Task: estimate the r²SCAN result for BaCaPCl in R3m.
Answer: electron effective mass 0.51 electron masses

Q: What does DFT-LDA give for ordered Mg0.8Zn0.2S in R3m (uniaxially strained by +0.75% along [11-20])?
A: The electron effective mass is 0.23 electron masses.

Task: estimate the GGA-PBEsol result for Sc3Y2Ga2N7 in R3m (-1.2% (0001) biaxial strain).
Answer: electron effective mass 0.32 electron masses

Task: estimate the r²SCAN+rVV10 result for perovskite YCrO3 (uniaxially strained by +1.6% along [100]) (remark: not the ground state; doubtful: the result may have an error that comes from the set-up or the analysis).
Answer: electron effective mass 1.61 electron masses